DFT results

amorphous HfO2 film with Ti3AlC(001) top and bottom electrodes, Al atom (bonded to 7 Ti at 2.64 to 2.84 Å, 1 Al at 2.83 Å and 1 Hf at 3.12 Å; bonded to the added Al; in the electrode's outer plane) at Al on Ti's site (in the electrode's outer plane) in a stack by PBEsol ΔSCF on r²SCAN geometries (remark: atoms' shifts narrowly missed their lab check; one small model of the interface; the stack's own moments are left out) → Al 2p core-level binding energy referenced to EF and calibrated against one experimental peak 72.04 eV
amorphous Al2O3 film with TiN(001) top and bottom electrodes, Al atom (bonded to 4 O at 1.81 to 1.99 Å and 1 N at 1.93 Å; 2.0 Å into the amorphous Al2O3 from the electrode's outer plane) in a stack by r²SCAN ΔSCF (remark: atoms' shifts narrowly missed their lab check; one small model of the interface; the stack has a lower, rebuilt form; the oxide's binding energies are probably too high) → Al 2p core-level binding energy referenced to EF and calibrated against one experimental peak 75.38 eV
W(110)–amorphous Al2O3–W(110) junction with O added at an areal density of 6.2 nm⁻², Al atom (bonded to 3 O at 1.76 to 1.79 Å and 1 W at 2.81 Å; 3.3 Å from the defect's centre; 2.6 Å into the amorphous Al2O3 from the electrode's outer plane) at Cl on O's site (1.8 Å into the amorphous Al2O3 from the electrode's outer plane) in a stack by PBEsol ΔSCF on r²SCAN geometries (remark: atoms' shifts narrowly missed their lab check; one small model of the interface; the stack has a lower, rebuilt form; includes a wider rearrangement of the stack; atoms move off their sites; the oxide's binding energies are probably too high) → Al 2p core-level binding energy referenced to EF and calibrated against one experimental peak 73.65 eV
Pt(111)/a-Al2O3/Pt(111), mean line of the regular Al atoms 3 to 5.5 Å from the metal in the amorphous Al2O3 in a stack by PBEsol ΔSCF on r²SCAN geometries (remark: one small model of the interface; the oxide's binding energies are probably too high) → Al 2p core-level binding energy referenced to EF and calibrated against one experimental peak 73.95 eV
TiN(001)–amorphous HfO2–TiN(001) junction with O added at an areal density of 5.2 nm⁻², added Al atom (bonded to 5 O at 1.76 to 1.92 Å; 3.1 Å into the amorphous HfO2 from the electrode's outer plane) at Al on Hf's site (3.1 Å into the amorphous HfO2 from the electrode's outer plane) in a stack by PBEsol ΔSCF on r²SCAN geometries (remark: atoms' shifts narrowly missed their lab check; one small model of the interface; the stack has a lower, rebuilt form; includes a wider rearrangement of the stack; the oxide's binding energies are probably too high) → Al 2p core-level binding energy referenced to EF and calibrated against one experimental peak 73.96 eV